{"formula": "monoclinic O2Zr", "case": "complex formed by carbon substituting for oxygen and carbon substituting for oxygen, charge -1, spin 1/2, on the O site with 4 Zr at a mean 2.21 Å and the O site with 3 Zr at a mean 2.09 Å, about C1 symmetry, nucleus: Zr with 6 O at 2.11 to 2.21 Å and 1 C at 2.41 Å, 2.95 Å from the atom with the most spin", "xc": "r2SCAN on HSE06 geometries", "remark": "not checked against measurements; this charge is never the stable one", "⁹¹Zr quadrupole coupling constant CQ [MHz]": -20.6}